DFT results

| Compound | Space group | expt. | Functional | Result |
|---|---|---|---|---|
| orthorhombic cesium gadolinium mercury selenide (CsGdHgSe3) | Cmcm | band gap 2.54 eV (orthorhombic, single crystal, (010) face) | HSE06 | calculated min. direct gap 2.35 eV; calculated electronic band gap E_g with SOC included 2.25 eV |
| cubic cesium nickel fluoride (Cs2NiF6) | Fm-3m | - | r2SCAN + SOC | SOC-induced split-off energy of the valence band 0.021 eV; valence-band spin splitting 0.00 meV; valence-band spin-splitting constant 0.00 eV Å; conduction-band spin splitting Δ_c 0.00 meV; spin-splitting coefficient α_CB 0.00 eV Å |
| tetragonal actinium ruthenium silicide (AcRu2Si2) | I4/mmm | - | r2SCAN | ε_2^inter(3 eV) 9.6; ε_2^inter(5 eV) 11 |
| C15H13NO2 | P-1 | - | r2SCAN+rVV10 | cell volume per atom 8.9 Å³ per atom |
| monoclinic potassium lead niobium sulfide (K3Pb2NbS6) | C2/m | - | r2SCAN+rVV10 | electron band mass 3.50 m0 |
| Ca2MgZn2 | Immm | - | r2SCAN | cell volume per atom 25.0 Å³ per atom |
| monoclinic La3PtAg intermetallic | C2/m | - | r2SCAN | La 5d orbital occupancy per atom 2.2; barycentre of the filled part of the La 5d band referenced to the Fermi energy -1.64 eV; La 4f orbital occupancy per atom 0.1; barycentre of the filled part of the La 4f band referenced to the Fermi energy -1.81 eV; Pt 5d orbital occupancy per atom 8.9; barycentre of the filled part of the Pt 5d band referenced to the Fermi energy -3.60 eV |
| trigonal KMgAsI6 | P312 | - | r2SCAN+rVV10 | EFG V_zz (K) -0.58 ×10²¹ V/m²; electric field gradient asymmetry η at the potassium nucleus 0.00; magnitude of the K quadrupole coupling constant 0.845 MHz; highest pure quadrupole resonance frequency of potassium 0.422 MHz; EFG V_zz (Mg) 0.012 ×10²¹ V/m²; electric field gradient asymmetry η at the magnesium nucleus 0.00 |
| triclinic Cs4Pd(PO4)2 | P-1 | - | r2SCAN | electron band mass 33.00 m0 |
| orthorhombic Y2Zn2In intermetallic | Cmmm | - | r2SCAN | DOS at E_F 0.71 per eV per atom |
| trigonal NaMgNiAtO6 | P312 | - | r2SCAN+U | energy above the hull (EAH) 108 meV/atom; crystallographic density D_x 4.87 g cm⁻³; ΔH_f (incl. SOC) -1.194 eV per atom |
| monoclinic Cs3UBr2Cl6 | C2/m | - | r2SCAN+U | hole mass along the a-axis 26 m0; b-axis hole mass m_h,b 30 m0; m_h* along c 35 m0 |